DFT results

rev-vdW-DF2 predicts that the reaction Ni(acac)* + H* → Ni* + Hacac* on Si-terminated NiSi2(111) (Hacac: acetylacetone (enol), acac: acetylacetonate) (remark: this method puts whole depositions too far uphill) has a reaction energy with each species adsorbed separately of 0.39 eV.
r2SCAN gives F-43m GaAs containing 8.1×10²⁰ cm⁻³ of Zn_Ga defects (3.7% of Ga sites) (periodic array of neutral dopants, at the undoped r2SCAN lattice, site symmetry -43m) (remark: not checked against measurements) an average Zn nearest-neighbor distance of 2.431 Å, a deviation of the zinc position from the ideal site of 0.00 Å and an average bond length of the replaced host atom before doping of 2.454 Å.